According to PBEsol on HSE06 geometries, a complex of substitutional N on the O site and substitutional Si on the Al site in sapphire (Al2O3) (charge -1, spin 1/2, about C1 symmetry, nucleus: Al with 5 O at 1.87 to 2.01 Å and 1 N at 1.92 Å, 3.25 Å from the atom with the most spin) (remark: this charge is never the stable one) has a ²⁷Al C_Q of -6.97 MHz and an atomic spin population (Voronoi partitioning) of 0.006 electrons.
At the hybrid DFT (HSE06) level, a complex of substitutional Al on the In site and substitutional Mo on the In site in cubic In2O3 (charge +1, spin 1, on the In site with 6 O at a mean 2.18 Å and the In site with 6 O at a mean 2.19 Å, about C1 symmetry, nucleus: Al with 6 O at 1.94 to 2.15 Å, part of the defect, 3.3 Å from the atom with the most spin) shows a ²⁷Al C_Q of 4.93 MHz, a quadrupolar asymmetry parameter η_Q of 0.39, an atomic spin population (Voronoi partitioning) of 0.006 electrons, a N_s↑ − N_s↓ in the atom's PAW sphere of 0.003 electrons and a p contribution to the site's PAW-sphere spin magnetisation of 0.002 electrons.
At the PBEsol on HSE06 geometries level, a complex of substitutional C on the N site and substitutional O on the N site in wurtzite AlN (charge +1, spin 1/2, about C1 symmetry, nucleus: Al with 3 N at 1.88 to 1.90 Å and 1 C at 1.95 Å, 1.95 Å from the atom with the most spin) shows a ²⁷Al C_Q of 3.65 MHz and an atomic spin population (Voronoi partitioning) of 0.006 electrons.
According to r²SCAN on HSE06 geometries, a complex of substitutional Al on the Ga site and substitutional Ca on the Ga site in beta-Ga2O3 (space group C2/m, #12) (charge 0, spin 1/2, on the Ga site with 6 O at a mean 2.00 Å and the Ga site with 6 O at a mean 2.00 Å, about C1 symmetry, nucleus: Al with 6 O at 1.88 to 1.96 Å, part of the defect, 1.96 Å from the atom with the most spin) has a ²⁷Al C_Q of 2.48 MHz and an atomic spin population (Voronoi partitioning) of -0.007 electrons.